compound & symmetry & method & remark & maximum atomic magnetic moment μ$_{max}$ [μ_B] & μ_0M_s [T] & magnitude of the spin polarization at the Fermi level [%] & energy by which FM order is favored over the best competing order [meV per magnetic atom] \\
\hline
G-phase Ni$_{16}$Sc$_6$Si$_7$ & - & DFT-r2SCAN & the magnetic order is undecided & 0.04 & 0.03 & 3 & 2.6 \\
AlFe$_3$Zr$_2$ & P6$_3$/mmc & DFT-r2SCAN & - & 2.33 & 0.00 & 0.00 & -15 \\